* monoclinic (H3O)Fe(H5O2)F5·2H2O (Pc, No. 7): r²SCAN+U+rVV10 shifted to the HSE06 gap static index of refraction (electronic only) 1.45, high-frequency dielectric constant 2.10, refractive index at 589 nm 1.46, birefringence Δn at long wavelengths 0.019, 589 nm birefringence 0.018, V-number 61